According to PET-OMat-S (machine-learned potential), V$_2$Ti$_2$O$_7$ (C2/m) has a cell volume per atom of 12.7 Å^3/atom. According to OFR2, a neutral vacancy on the Ta sublattice (site 1 of 3) in Ta$_6$Nb$_2$CN$_3$ (P2/m) (24-atom cell, chemical potentials of the pure elements) (remark: doubtful: it includes the strain energy of another functional's geometry) has an E$_f$ of 4.08 eV. At the HSE06 hybrid DFT level, Y2PtNi3Si4 (P-4m2) shows a density of states within about 0.4 eV of the Fermi energy of 0.351 states/eV per atom. According to WC, a neutral vacancy on the F sublattice (next to 1 Ca, 8 F, 2 La and 1 Na) in NaCaLaF$_6$ (P3) (27-site supercell) has a net magnetic moment of the simulation cell (spin only) of 1 μB and a highest spin moment of any atom of 0.065 μB. According to optB88-vdW, neutral H at an interstitial site in La$_2$Ir$_2$Ni (C2/m) (30-site supercell) has a density of states within about 0.4 eV of the Fermi energy of 0.650 states/eV per atom. According to r2SCAN+D3(BJ), a MgSc$_2$Au$_2$(100) slab (P4/mbm) (11.5 Å slab) has a work function φ of 3.50 eV. According to DFT (PBEsol), Ti$_2$MoC$_3$ (Pnma) has a density of states within about 0.4 eV of the Fermi energy of 0.350 states/eV per atom. According to DFT (PBEsol), a CsK$_2$OsO$_4$(100) slab (I-4m2) (16.0 Å slab) has a surface energy γ of 0.39 J m⁻².